the study of doping limits (r²SCAN, against HSE06's band edges) run on NaCl-type barium oxide finished: n-type doping limit below the conduction-band bottom = -0.73 eV, p-type doping limit above the valence-band top = 0.30 eV
r²SCAN run on cubic ordered W0.75Mo0.25 (Fm-3m), (211) facet finished: surface energy = 3.57 J/m²